antipolar orthorhombic (Pbca) ZrO2 doped with 12.5 cat.% Yb, charge-compensated by oxygen vacancies on 3.12% of the O sites, zero stress, one Zr28Yb4O62 special quasirandom structure (SQS)
functional: HSE06 on r²SCAN+rVV10 geometries
remark: not checked against measurements; 4f levels left out
calculated E_gap (counting any defect levels): 5.31 eV

hydroxylated (-111) face of monoclinic-phase HfO2 with singly coordinated OH at 2.3 nm⁻² and bridging OH at 2.3 nm⁻², band of the O-H stretch of hydrogen-bonded OH bonded to two Hf (2 modes per cell) at the reacting site before the step O-H* + HfCl4 → O-HfCl3* + HCl, in-plane cell area of 1.3 nm²
functional: rev-vdW-DF2
remark: such values missed their lab check in r2SCAN+rVV10
intensity-weighted band center in the harmonic approximation: 2947 cm⁻¹

amorphous SiO2 surface with 4.1 OH groups per nm², band of the wag of CH2 bonded to two C (one mode per cell) at the reacting site after the step O-H* + Si(nPr)Cl3 → O-Si(nPr)Cl2* + HCl, in-plane cell area of 1.5 nm²
functional: r²SCAN+rVV10
remark: one small patch, and a learned potential made the glass; the product may have lower forms
participation of the named motion in the band: 64 %

ZrO2:Ca (Pca2₁, 9.38% cation-site substitution, 4.69% of O sites vacant for charge balance), zero stress, single Zr29Ca3O61 SQS, homogeneous polarization switching via the tetragonal phase
functional: r²SCAN+rVV10
remark: not checked against measurements; the polar phase is strongly distorted; the tetragonal structure is distorted; the reversed state isn't stable
barrier to reach the tetragonal phase: 0.3 meV per formula unit

the gas-phase insertion AlF3 + SiH2 → Al(SiH2F)F2
functional: ωB97X-D3(BJ)
reaction entropy change ΔS at 298 K and a pressure of 1 bar: -130.4 J/(mol K)
zero-point vibrational energy contribution to the heat of reaction: 15.8 kJ mol⁻¹

interstitial oxygen at the asymmetric Σ27 grain boundary (1 -4 1)/(-11 -4 5) in body-centred cubic molybdenum (35.4° misorientation), position 3 in the MLIP stability order of 87 sites (most stable = 1), coverage of 0.79 solute atoms per nm²
functional: PBEsol
remark: not checked against measurements
binding energy relative to the solute's most stable bulk Mo site, negative when bound: -2.49 eV

rutile SnO2 in P42/mnm, interstitial O, charge +1, spin 1/2, about C1 symmetry, nucleus: Sn with 6 O at 2.06 to 2.07 Å, 4.27 Å from the atom with the most spin
functional: r²SCAN on HSE06 geometries
remark: the isotropic part lacks core polarization
isotropic component of the tin-119 hyperfine tensor: 12.2 MHz
¹¹⁹Sn dipolar hyperfine coupling T (A∥ = a_iso + 2T): -0.27 MHz

zinc-blende InP in F-43m, Cl on P's site
functional: HSE06
nearest-neighbour Cl–In distance, charge state 0: 2.56 Å
Δr(Cl) from the lattice site, q = 0: 1.14 Å

complexation reaction [YF5(H2O)]²⁻ + F⁻ = [YF6]³⁻ + H2O in water
functional: PBE0-D3(BJ)/SMD//B3LYP-D4 with no outer waters
remark: the same calculation in ωB97M-V/SMD missed its lab check; the method's mean absolute error on like measurements is 8.8 log units
log stability constant (log₁₀ K) at 25 °C: 7.4

C49 Si2Zr, monocrystalline with (110) top facet, current flow in the plane of that facet and normal to [001], zero surface specularity
functional: r²SCAN + a Boltzmann size-effect model
remark: not checked against measurements; its bulk resistivity comes from a calculation that missed its lab check
resistivity of a 5 nm wide square wire at 295 K: 118 μΩ·cm
resistivity of a 10 nm wide square wire at 295 K: 75.6 μΩ·cm
resistivity of a 20 nm wide square wire at 295 K: 53.6 μΩ·cm

reaction Co(iPr-dad)2(g) + SiH3N(CH3)2(g) → CoSi(s) + 2 CH3CH(CH3)NCCHNC(CH3)CH3(g) + CH3NCH2(g) + 4 H2(g), iPr-dad: 1,4-diisopropyl-1,4-diazabutadiene
functional: ωB97M(2) with measured sublimation enthalpies and rev-vdW-DF2's formation energy of the solid
remark: the same calculation in ωB97M-V missed its lab check
ΔH_rxn(298 K): 3.90 eV

the gas-phase reaction PtCp2 + H2O → PtCp(OH) + CpH
functional: transition-state theory on ωB97M(2)//PBE0-D3(BJ)
remark: not checked against measurements; the saddle lies below the separated products; the barrier from the reactants' complex may be much higher
log10(k′/s⁻¹), with k′ the pseudo-first-order rate constant at 100 Pa co-reactant and 200 °C: -5.3
log10(k′/s⁻¹), with k′ the pseudo-first-order rate constant at 100 Pa co-reactant and 300 °C: -3.5
log10(k′/s⁻¹), with k′ the pseudo-first-order rate constant at 100 Pa co-reactant and 400 °C: -2.6